{"formula": "Ac2CeO6Rb3", "sg": "#12", "xc": "r2SCAN+U shifted to the HSE06 gap", "calculated absorption onset energy minus bandgap [eV]": 0.97, "direct absorption onset at α = 10 μm⁻¹ [eV]": 5.67, "α at 589 nm (direct transitions only) [per μm]": 0.00, "photovoltaic efficiency limit of a 0.5 μm film from direct optical transitions [%]": 5.8}
{"formula": "Cl6FrMo", "sg": "#15", "xc": "r2SCAN+U+rVV10 shifted to the HSE06 gap", "calculated absorption onset energy minus bandgap [eV]": 0.24, "direct absorption onset at α = 10 μm⁻¹ [eV]": 2.24, "α at 589 nm (direct transitions only) [per μm]": 4.9, "photovoltaic efficiency limit of a 0.5 μm film from direct optical transitions [%]": 22.2}